formula	case	functional	remark	result
WS2 monolayer supported on a polar α-In2Se3-like Al2Se3 monolayer	2×2 on √3×√3 R30°, polar layer lattice-matched by strain and polarized toward WS2, contact on its tetrahedral side	rev-vdW-DF2	not checked against measurements; sensitive to the choice of valence shells	interlayer binding energy 16.31 meV/Å²; interlayer spacing between the facing atomic planes 3.420 Å
Al(CH3O)I2 on Al-terminated D0₂₃-ZrAl3(110)	-	rev-vdW-DF2	-	shortest bond from adsorbate Al to surface Al 2.80 Å; shortest bond from adsorbate Al to surface Zr 2.82 Å; shortest bond from adsorbate O to surface Al 1.88 Å; shortest bond from adsorbate I to surface Al 2.85 Å; C-H bond length within the adsorbate 1.10 Å; Al-O bond length within the adsorbate 1.85 Å
amorphous In-Zn oxide (In:Zn = 2:1)	In atom (bonded to 6 O; 3.83 Å from the defect) at an O vacancy (charge +2; the missing O was bonded to 1 In and 3 Zn; nearest metals Zn at 1.9 Å, Zn at 2.3 Å, Zn at 2.4 Å, In at 2.5 Å and In at 3.3 Å)	HSE06 on r2SCAN geometries	such values missed their lab check, which had only other elements; a learned potential made the glass; the sign means little, as η is near 1	quadrupole coupling C_Q of ¹¹⁵In -308 MHz
alpha-quartz SiO2	Si-site C next to Cu at an interstitial site (C(Si)–Cu(i)), charge 0, C1 symmetry, local vibrational mode: the highest of 3, mainly a stretch of O-C	RPBE at r2SCAN's lattice	its lab check passed, but had no case like this	harmonic wavenumber 1374 cm-1